Calculated properties

crystal & space group & system & method & remark & result \\
\hline
beta-silicon nitride & - & V$_{\mathrm{N}}$, N site with 3 Si ligands, mean bond length 1.74 Å, net spin moment 0 μB when the charge is -1 and 1 μB when it is -2, metastable geometry at charge -2 & HISS & such values missed their lab check & vertical emission energy for radiative capture of an electron by the defect in charge state -1 0.08 eV; vertical electron photoionization energy of the defect in charge state -2 1.88 eV; vertical emission energy for radiative capture of a hole by the defect in charge state -2 4.74 eV; vertical photoionization energy for hole emission from charge state -1 6.54 eV \\
zinc-blende SiGe & F-43m & vacancy of Ge next to interstitial F, an ordered alloy, net spin 0 μB at charge +1 and 1 μB at charge 0 & r2SCAN & the same atoms are lower as another defect; one charge is never the lowest (negative U); one charge would lose its carrier to a band; such energies were too low in their lab check & vertical emission energy for radiative capture of an electron by the defect in charge state +1 0.66 eV; vertical photoionization energy for hole emission from charge state +1 0.11 eV \\
baddeleyite-type hafnia & - & Bi$_{\mathrm{Hf}}$, total magnetic moment 1 μB for q = 0 and 0 μB for q = -1 & HISS & one charge is never the lowest (negative U); the host also self-traps holes; such values missed their lab check & vertical emission energy for radiative capture of a hole by the defect in charge state -1 1.44 eV; vertical photoionization energy for hole emission from charge state 0 3.53 eV \\
4H-silicon carbide & - & Ta$_{\mathrm{i}}$, total magnetic moment 1 μB for q = +2 and 0 μB for q = +1 & DD-r2SCAN & such values missed their lab check & vertical emission energy for radiative capture of an electron by the defect in charge state +2 1.36 eV; vertical electron photoionization energy of the defect in charge state +1 2.03 eV; vertical emission energy for radiative capture of a hole by the defect in charge state +1 1.47 eV; vertical photoionization energy for hole emission from charge state +2 2.14 eV \\
Si (silicon) & - & Sn$_{\mathrm{Si}}$-S$_{\mathrm{Si}}$, total magnetic moment 1 μB for q = +1 and 0 μB for q = 0 & HISS & such values missed their lab check & vertical emission energy for radiative capture of an electron by the defect in charge state +1 0.16 eV; vertical electron photoionization energy of the defect in charge state 0 0.19 eV; vertical emission energy for radiative capture of a hole by the defect in charge state 0 1.22 eV; vertical photoionization energy for hole emission from charge state +1 1.26 eV \\
wurtzite GaN & P63mc & Ge on N's site, net spin 0 μB at charge +5 and 1 μB at charge +4, in a metastable form at charge +5 & DD-r2SCAN & it has rearranged away from the named sites; the same atoms are lower as another defect; one charge is never the lowest (negative U); an unsure charge correction; such values missed their lab check & vertical emission energy for radiative capture of an electron by the defect in charge state +5 2.88 eV; vertical photoionization energy for hole emission from charge state +5 0.81 eV \\
β-Ga2O3 & C2/m & Ag on Ga's site, on the Ga site with 6 O neighbours at a mean 2.00 Å, net spin 2 μB at charge 0 and 1 μB at charge -1 & DD-r2SCAN & such values missed their lab check & vertical emission energy for radiative capture of an electron by the defect in charge state 0 1.57 eV; vertical electron photoionization energy of the defect in charge state -1 3.68 eV \\
alpha-quartz silica & P3$_2$21 & V$_{\mathrm{O}}$-Hf$_{\mathrm{Si}}$, spin-polarized, total moment 0 μB at charge state +2 and 1 μB at charge state +1, not the lowest-energy structure but a metastable one at charge state +2 & DD-r2SCAN & one charge is never the lowest (negative U); such values missed their lab check & vertical emission energy for radiative capture of an electron by the defect in charge state +2 4.08 eV; vertical electron photoionization energy of the defect in charge state +1 9.84 eV; vertical emission energy for radiative capture of a hole by the defect in charge state +1 0.74 eV; vertical photoionization energy for hole emission from charge state +2 6.50 eV \\
C & Fd-3m & interstitial H, net spin 0 μB at charge +1 and 1 μB at charge 0 & HSE06 & such energies were too low in their lab check & vertical emission energy for radiative capture of an electron by the defect in charge state +1 2.54 eV; vertical electron photoionization energy of the defect in charge state 0 4.00 eV; vertical emission energy for radiative capture of a hole by the defect in charge state 0 1.30 eV; vertical photoionization energy for hole emission from charge state +1 2.76 eV \\